Computed values

| formula | system | theory | remark | result |
|---|---|---|---|---|
| disordered RuO2 layer on Ru(0001), with 3.8 OH per nm² (a model of ruthenium's native oxide) | reaction O-H* + Ru(EtCp)2 → O-Ru(EtCp)* + EtCpH (Ru(EtCp)2 = bis(ethylcyclopentadienyl)ruthenium), 1.57 nm² cell | optB88-vdW//r²SCAN+rVV10 | not checked against measurements; its electronic state is in doubt; one patch of a glass that a learned potential made | reaction energy (from the separated reactants to the adsorbed products) -0.71 eV; reaction energy (from the separated reactants to the separated products) 1.17 eV; reaction energy (from the separated reactants to the separated products, with the surface annealed) 0.68 eV; desorption energy of the gaseous product 1.87 eV |
| a-Al₂O₃ with a surface OH coverage of 7.2 per nm² | reaction [C6H6N]* + WOCl4 → Cl* + [C6H6N]WOCl3 at a full inhibitor layer of aniline (bound by aniline + OH* → C6H6N* + H2O; 4.5 per nm²), less one molecule per cell,, 1.11 nm² supercell, gas pressure 10 Pa | transition-state theory on HSE06-D3(BJ)//r²SCAN+rVV10 | not checked against measurements; from a constrained structure, not a true saddle; its electronic state is in doubt; one patch of a glass that a learned potential made; the slab has a lower form; with estimated vibrations | Arrhenius activation energy of the reaction from the adsorbed state (400 °C) 0.89 eV; log10 of the rate constant of the reaction from the adsorbed state in s⁻¹ (400 °C) 6.6 |
| model native oxide of W: a-WO₃, 4.1 OH nm⁻² | reaction C4H10O3P* + H2O → BuPO3H2 + OH* at a full inhibitor layer of butylphosphonic acid (bound by BuPO3H2 + OH* → PC4H10O3* + H2O; 1.4 per nm²), 1.46 nm² supercell, gas pressure 10 Pa | transition-state theory on ωB97M-V//r²SCAN+rVV10 | r2SCAN+rVV10 missed its lab check on layers' densities and losses; one patch of a glass that a learned potential made; with estimated vibrations | Arrhenius activation energy of desorption of the gaseous product (250 °C) 1.17 eV; log10 of the rate constant of desorption of the gaseous product in s⁻¹ (250 °C) 8.1 |
| bare Cu(111) surface | HfCl4 adsorbed on a full inhibitor layer of FC6H4NH2 (bound by FC6H4NH2 → C6H5NF* + ½ H2; 5.4 per nm²), in-plane cell area 1.48 nm² | rev-vdW-DF2//r²SCAN+rVV10 | not checked against measurements | molecular adsorption energy (negative if bound) -0.37 eV |